Crystal; Case; Functional; Remark; Work function after adsorption [eV]
bare Al(111); reacted XeF2 (split into Xe (with no bond to the surface) and 2 × F (on Al)), coverage 0.91 per nm²; r2SCAN on r2SCAN+rVV10 geometries; other products may be lower; 4.81
pristine Ta(110); adsorbed product of the step SiH2Cl2 → SiH2Cl* + Cl*, adsorbed at a surface density of 0.81 × 10¹⁴ per cm²; r2SCAN on r2SCAN+rVV10 geometries; the product may have lower forms; 4.87